Task: estimate the HSE06 hybrid DFT result for Fe at the Ga position neighboring Li at the Ga position (Fe_{Ga}–Li_{Ga}) in monoclinic gallia (charge -1, spin 2, on the Ga site with 4 O at a mean 1.84 Å and the Ga site with 6 O at a mean 2.00 Å, about C1 symmetry, nucleus: Fe with 6 O at 1.70 to 2.12 Å, part of the defect and with the most spin).
Answer: spin-up minus spin-down electron count in the atom's Voronoi cell 3.555 electrons, s-projected spin magnetization within the atom's PAW sphere 0.011 electrons, site-projected net spin of p character (PAW sphere) 0.013 electrons and d-orbital spin population in the atom's PAW sphere 3.490 electrons

Q: What does harmonic transition-state theory on r2SCAN+rVV10//rev-vdW-DF2 give for the surface reaction IrCl(CO)3_ads → Ir(CO)3_ads + Cl_ads on Ir(111) with 21.3 × 10¹⁴ cm⁻² of preadsorbed B (lateral cell area: 1.03 nm²) (remark: the same calculation in rev-vdW-DF2 missed its lab check on clean surfaces' barriers; the surface itself rearranges; the layer rearranges into a higher form than its reference, and a lower one may exist; the search may have missed a lower arrangement of the layer; no saddle, as the path falls straight to the products; may be too fast, as any rise to the separated fragments isn't counted)?
A: The common logarithm of the reaction probability per molecule striking the surface from the gas at 300 °C is 0.0.

Q: What does HSE06 on r2SCAN geometries give for an O atom (neighbours Ga at 1.77 Å (which has 5 O), Ga at 1.82 Å (5 O); 2.56 Å from the defect) at interstitial H (charge -1; as H on metal; nearest metals In at 1.8 Å, In at 2.2 Å, In at 2.8 Å, Ga at 3.6 Å and In at 3.6 Å) in amorphous In-Ga-Zn oxide (In:Ga:Zn = 3:1:1) (remark: such values missed their lab check; a learned potential made the glass; the structure isn't a minimum in HSE06; usually not the lowest form at this charge; includes a lasting rearrangement of the glass; the sign means little, as η is near 1)?
A: The NQCC C_Q for ¹⁷O is -5.54 MHz and the electric-field-gradient (EFG) asymmetry η is 0.96.

Q: What does PBEsol on HSE06 geometries give for a Si dangling bond (backed by three Si, a centre of the Pb family) (charge 0; spin moment 1 μB; 1.0 Å into the Si0.75Ge0.25 from the interface; nearest its centre are Si at 0.0 Å, Si at 2.3 Å and Si at 2.3 Å) in a stack of SiO2/Si0.75Ge0.25(110) strained to Si (remark: atoms' shifts narrowly missed their lab check; one small model of the interface)?
A: The defect-induced initial-state Si 2p core-level shift for one atom 0.0 Å from the defect center is 0.11 eV, the defect-induced initial-state Si 2p binding-energy shift averaged over 3 atoms 2.3 Å from the defect center is 0.02 eV, the defect-induced initial-state O 1s binding-energy shift averaged over 2 atoms 3.3 Å from the defect center is 0.00 eV, the defect-induced initial-state Si 2p binding-energy shift averaged over 2 atoms 3.7 Å from the defect center is 0.03 eV, the defect-induced initial-state Si 2p binding-energy shift averaged over 3 atoms 3.8 Å from the defect center is 0.00 eV and the defect-induced initial-state Si 2p binding-energy shift averaged over 2 atoms 3.9 Å from the defect center is -0.01 eV.